Calculated properties

bare W(110) surface, O atom (in CH3O; bonded to C, and to W of the surface) of reacted Si(nPr)(OMe)3 (split into C5H13O2Si (on W) and CH3O (on W)), surface concentration Γ = 0.67 nm⁻² | r²SCAN+rVV10 (remark: other products may be lower) | d_O-C: 1.41 angstrom | adsorbate–substrate bond distance d(O–W): 1.91 angstrom | height above the topmost non-hydrogen atom of the adsorbate-free surface: 2.1 angstrom
4H-SiC, Sc_Si-O_i complex, 4H polytype, charge state +1, C1 symmetry, close to Cs | HSE06 at r²SCAN's lattice (remark: the ground state's spin is unsure) | length of the defect's O-C bond: 1.361 angstrom